migration of the Ir self-interstitial along the Σ5 (310)[001] STGB in CsCl-type IrAl was studied in PBEsol (remark: not checked against measurements), where its E_segr vs the same defect in bulk IrAl (<0 = bound) equals -7.49 eV.

diffusion of the Al vacancy along the metastable form of the coincidence interface of IrAl(110) with O-terminated α-quartz SiO2(0001) (commensurate 10:6 interface supercell, rotated 0°, SiO2 strained 1.4%/-0.6%) was studied in PBEsol (remark: the same calculation in r2SCAN missed its lab check; an idealized interface; the clean interface may be only metastable), where its E_segr vs the same defect in bulk IrAl (<0 = bound) equals 0.77 eV.